Ga2O3 in the amorphous state, Ga atom (bonded to 4 O; 3.68 Å from the defect) at interstitial H (charge -1; as H on metal; nearest metals Ga at 1.6 Å, Ga at 2.0 Å, Ga at 3.1 Å, Ga at 3.6 Å and Ga at 3.6 Å)
functional: r²SCAN
remark: not checked against measurements; a learned potential made the glass; usually not the lowest form at this charge; without the cell's charged background, about 0.2 eV higher per unit of positive charge; with the core hole its sign may differ
Ga 1s BE shift (initial state only) vs. mean Ga BE of the defect-free film: -0.23 eV
initial-state Ga 1s core-level binding energy shift relative to the same atom in the defect-free structure: -0.14 eV

a-In–Ga–Zn–O with cation ratio In:Ga:Zn = 3:1:2, Ga atom (bonded to 4 O; 3.84 Å from the defect) at an O vacancy (charge +2; the missing O was bonded to 4 In; nearest metals In at 2.3 Å, In at 2.4 Å, In at 2.5 Å, In at 2.6 Å and Ga at 3.5 Å)
functional: r²SCAN
remark: not checked against measurements; a learned potential made the glass; without the cell's charged background, about 0.2 eV higher per unit of positive charge; with the core hole its sign may differ
Ga 1s BE shift (initial state only) vs. mean Ga BE of the defect-free film: 0.09 eV
initial-state Ga 1s core-level binding energy shift relative to the same atom in the defect-free structure: 0.29 eV

amorphous Ga-Zn-O with Ga:Zn = 2:1, Ga atom (bonded to 4 O; 3.30 Å from the defect) at an O vacancy (charge +2; the missing O was bonded to 3 Ga; nearest metals Ga at 2.7 Å, Ga at 2.7 Å, Ga at 3.3 Å, Zn at 3.3 Å and Ga at 3.3 Å)
functional: r²SCAN
remark: not checked against measurements; a learned potential made the glass; without the cell's charged background, about 0.2 eV higher per unit of positive charge; with the core hole its sign may differ
Ga 1s BE shift (initial state only) vs. mean Ga BE of the defect-free film: -0.07 eV
initial-state Ga 1s core-level binding energy shift relative to the same atom in the defect-free structure: -0.01 eV

amorphous Ga-Zn-O with Ga:Zn = 5:1, Ga atom (bonded to 4 O; 2.81 Å from the defect) at interstitial H (charge +1; as a hydroxyl; nearest metals Ga at 2.5 Å, Ga at 2.5 Å, Ga at 2.8 Å, Zn at 3.1 Å and Zn at 3.3 Å)
functional: r²SCAN
remark: not checked against measurements; a learned potential made the glass; without the cell's charged background, about 0.2 eV higher per unit of positive charge; with the core hole its sign may differ
Ga 1s BE shift (initial state only) vs. mean Ga BE of the defect-free film: -0.27 eV
initial-state Ga 1s core-level binding energy shift relative to the same atom in the defect-free structure: 0.08 eV

amorphous In-Ga-Zn oxide (In:Ga:Zn = 2:3:1), Ga atom (bonded to 5 O; 3.78 Å from the defect) at interstitial H (charge -1; as a hydroxyl; nearest metals Ga at 2.5 Å, In at 2.6 Å, In at 2.7 Å, In at 3.0 Å and In at 3.2 Å)
functional: r²SCAN
remark: not checked against measurements; a learned potential made the glass; it may ionize in a larger cell; metals trap two of the electrons, and in HSE06 such forms are almost never as stable as charge +1; without the cell's charged background, about 0.2 eV higher per unit of positive charge; with the core hole its sign may differ
Ga 1s BE shift (initial state only) vs. mean Ga BE of the defect-free film: 0.17 eV
initial-state Ga 1s core-level binding energy shift relative to the same atom in the defect-free structure: 0.14 eV

amorphous In-Ga-Zn oxide (In:Ga:Zn = 1:3:2), Ga atom (bonded to 4 O; 3.77 Å from the defect) at an O vacancy (charge 0; the missing O was bonded to 2 Ga and 1 Zn; nearest metals Ga at 1.7 Å, Ga at 1.7 Å, Zn at 2.8 Å, Ga at 3.2 Å and Ga at 3.3 Å)
functional: r²SCAN
remark: not checked against measurements; a learned potential made the glass; with the core hole its sign may differ
Ga 1s BE shift (initial state only) vs. mean Ga BE of the defect-free film: 0.17 eV
initial-state Ga 1s core-level binding energy shift relative to the same atom in the defect-free structure: 0.01 eV

a-In–Ga–Zn–O with cation ratio In:Ga:Zn = 4:1:1, Ga atom (bonded to 4 O; 3.16 Å from the defect) at an O vacancy holding two H (charge 0; as two H on metals; the missing O was bonded to 4 In; nearest metals In at 2.1 Å, In at 2.2 Å, In at 2.3 Å, In at 2.4 Å and Ga at 3.2 Å)
functional: r²SCAN
remark: not checked against measurements; a learned potential made the glass; with the core hole its sign may differ
Ga 1s BE shift (initial state only) vs. mean Ga BE of the defect-free film: -0.14 eV
initial-state Ga 1s core-level binding energy shift relative to the same atom in the defect-free structure: -0.02 eV

low-density a-InGaZnO4 (ρ = 4.75 g/cm³), Ga atom (neighbours O at 1.84, 1.87 and 1.88 Å; H at 1.61 Å; nearest metal Zn at 3.18 Å; 1.61 Å from the defect) at an O vacancy holding two H (charge 0; as two H on metals; the missing O was bonded to 2 In, 1 Ga and 1 Zn; nearest metals In at 2.0 Å, Ga at 2.3 Å, Zn at 2.6 Å, In at 2.6 Å and Zn at 3.5 Å)
functional: r²SCAN
remark: not checked against measurements; a learned potential made the glass; includes a lasting rearrangement of the glass; with the core hole its sign may differ
Ga 1s BE shift (initial state only) vs. mean Ga BE of the defect-free film: 0.38 eV
initial-state Ga 1s core-level binding energy shift relative to the same atom in the defect-free structure: 0.17 eV

a-In–Ga–Zn–O with cation ratio In:Ga:Zn = 3:2:1, Ga atom (bonded to 4 O; to 5 O without the defect; 2.20 Å from the defect) at an O vacancy holding one H (charge -1; as H on metal; the missing O was bonded to 1 In, 2 Ga and 1 Zn; nearest metals Ga at 1.8 Å, Ga at 2.2 Å, In at 2.5 Å, Ga at 3.0 Å and Zn at 3.2 Å)
functional: r²SCAN
remark: not checked against measurements; a learned potential made the glass; it may ionize in a larger cell; metals trap two of the electrons, and in HSE06 such forms are almost never as stable as charge +1; includes a lasting rearrangement of the glass; without the cell's charged background, about 0.2 eV higher per unit of positive charge; with the core hole its sign may differ
Ga 1s BE shift (initial state only) vs. mean Ga BE of the defect-free film: 0.09 eV
initial-state Ga 1s core-level binding energy shift relative to the same atom in the defect-free structure: -0.02 eV

amorphous In-Ga-O with In:Ga = 1:5, Ga atom (bonded to 5 O; to 4 O without the defect; 3.68 Å from the defect) at an O vacancy holding one H (charge +1; as H on metal; the missing O was bonded to 3 Ga; nearest metals Ga at 1.8 Å, Ga at 2.0 Å, Ga at 2.1 Å, Ga at 3.1 Å and Ga at 3.6 Å)
functional: r²SCAN
remark: not checked against measurements; a learned potential made the glass; without the cell's charged background, about 0.2 eV higher per unit of positive charge; with the core hole its sign may differ
Ga 1s BE shift (initial state only) vs. mean Ga BE of the defect-free film: -0.40 eV
initial-state Ga 1s core-level binding energy shift relative to the same atom in the defect-free structure: -0.15 eV

a-In–Ga–Zn–O with cation ratio In:Ga:Zn = 1:4:1, Ga atom (neighbours O at 1.83, 1.85 and 1.86 Å; H at 1.71 Å; nearest metal In at 3.04 Å; 1.71 Å from the defect) at an O vacancy holding one H (charge +1; as H on metal; the missing O was bonded to 2 Ga and 1 Zn; nearest metals Ga at 1.9 Å, Ga at 1.9 Å, Zn at 2.3 Å, Zn at 3.6 Å and Zn at 3.7 Å)
functional: r²SCAN
remark: not checked against measurements; a learned potential made the glass; without the cell's charged background, about 0.2 eV higher per unit of positive charge; with the core hole its sign may differ
Ga 1s BE shift (initial state only) vs. mean Ga BE of the defect-free film: 0.81 eV
initial-state Ga 1s core-level binding energy shift relative to the same atom in the defect-free structure: 0.69 eV

amorphous In-Ga-O with In:Ga = 3:1, Ga atom (bonded to 4 O; 3.91 Å from the defect) at an O vacancy holding one H (charge +1; as H on metal; the missing O was bonded to 3 In; nearest metals In at 2.2 Å, In at 2.5 Å, In at 2.6 Å, In at 2.8 Å and Ga at 3.0 Å)
functional: r²SCAN
remark: not checked against measurements; a learned potential made the glass; without the cell's charged background, about 0.2 eV higher per unit of positive charge; with the core hole its sign may differ
Ga 1s BE shift (initial state only) vs. mean Ga BE of the defect-free film: -0.01 eV
initial-state Ga 1s core-level binding energy shift relative to the same atom in the defect-free structure: 0.03 eV

amorphous In-Ga-Zn oxide (In:Ga:Zn = 1:1:2), Ga atom (bonded to 4 O; 3.70 Å from the defect) at an O vacancy (charge +2; the missing O was bonded to 2 Ga and 1 Zn; nearest metals Zn at 2.6 Å, Ga at 2.9 Å, Ga at 3.0 Å, Zn at 3.1 Å and Zn at 3.2 Å)
functional: r²SCAN
remark: not checked against measurements; a learned potential made the glass; includes a lasting rearrangement of the glass; without the cell's charged background, about 0.2 eV higher per unit of positive charge; with the core hole its sign may differ
Ga 1s BE shift (initial state only) vs. mean Ga BE of the defect-free film: 0.08 eV
initial-state Ga 1s core-level binding energy shift relative to the same atom in the defect-free structure: 0.15 eV

a-In–Ga–Zn–O with cation ratio In:Ga:Zn = 1:2:1, Ga atom (bonded to 5 O; 3.82 Å from the defect) at an O vacancy holding one H (charge -1; as H on metal; the missing O was bonded to 1 In and 2 Ga; nearest metals Ga at 1.9 Å, In at 2.0 Å, Ga at 2.5 Å, Zn at 2.7 Å and In at 3.1 Å)
functional: r²SCAN
remark: not checked against measurements; a learned potential made the glass; metals trap two of the electrons, and in HSE06 such forms are almost never as stable as charge +1; includes a lasting rearrangement of the glass; without the cell's charged background, about 0.2 eV higher per unit of positive charge; with the core hole its sign may differ
Ga 1s BE shift (initial state only) vs. mean Ga BE of the defect-free film: 0.01 eV
initial-state Ga 1s core-level binding energy shift relative to the same atom in the defect-free structure: -0.08 eV

a-In–Ga–Zn–O with cation ratio In:Ga:Zn = 3:1:1, Ga atom (bonded to 5 O; 3.27 Å from the defect) at interstitial H (charge -1; as H on metal; nearest metals Zn at 1.7 Å, In at 1.8 Å, Zn at 2.8 Å, Ga at 3.1 Å and In at 3.2 Å)
functional: r²SCAN
remark: not checked against measurements; a learned potential made the glass; usually not the lowest form at this charge; without the cell's charged background, about 0.2 eV higher per unit of positive charge; with the core hole its sign may differ
Ga 1s BE shift (initial state only) vs. mean Ga BE of the defect-free film: -0.04 eV
initial-state Ga 1s core-level binding energy shift relative to the same atom in the defect-free structure: -0.09 eV

amorphous In-Ga-O with In:Ga = 1:2, Ga atom (bonded to 4 O; 3.54 Å from the defect) at an O vacancy with one H 2.7 Å away (charge -1; as H on metal; the missing O was bonded to 1 In and 2 Ga; the metals nearest to the vacant site are Ga at 0.8 Å, In at 2.3 Å, Ga at 2.8 Å, Ga at 3.2 Å and Ga at 3.5 Å)
functional: r²SCAN
remark: not checked against measurements; a learned potential made the glass; metals trap two of the electrons, and in HSE06 such forms are almost never as stable as charge +1; without the cell's charged background, about 0.2 eV higher per unit of positive charge; with the core hole its sign may differ
Ga 1s BE shift (initial state only) vs. mean Ga BE of the defect-free film: -0.16 eV
initial-state Ga 1s core-level binding energy shift relative to the same atom in the defect-free structure: 0.09 eV

amorphous In-Ga-O with In:Ga = 2:1, Ga atom (bonded to 4 O; 3.93 Å from the defect) at interstitial H (charge +1; as a hydroxyl; nearest metals In at 2.3 Å, In at 2.5 Å, In at 2.8 Å, In at 2.8 Å and In at 2.8 Å)
functional: r²SCAN
remark: not checked against measurements; a learned potential made the glass; without the cell's charged background, about 0.2 eV higher per unit of positive charge; with the core hole its sign may differ
Ga 1s BE shift (initial state only) vs. mean Ga BE of the defect-free film: -0.27 eV
initial-state Ga 1s core-level binding energy shift relative to the same atom in the defect-free structure: -0.07 eV